Calculated properties

r²SCAN+rVV10 predicts that Br/Cu(111) with 1.5 Br atoms nm⁻² adsorbed on the originally clean surface (cell area 0.66 nm²) (remark: from a provisional projection) has an initial-state average ICOHP of the back bonds to Cu left unbroken, for surface Cu that gains 1 added Br neighbours of -0.86 eV and a mean ICOHP of remaining copper–copper back bonds after the modification at surface Cu attached to 1 added Br of -0.80 eV.